Calculated properties

formula	space group	method	compression modulus [GPa]
CdHg3S2Te2	R3m, #160	Stillinger-Weber (force field)	51
Au4In3Sb3	P3m1, #156	r²SCAN	80
ZrCoBC	P4/nmm, #129	GGA-PBEsol	247
Sr2Cu3Al6	P-62m, #189	GGA-PBEsol	66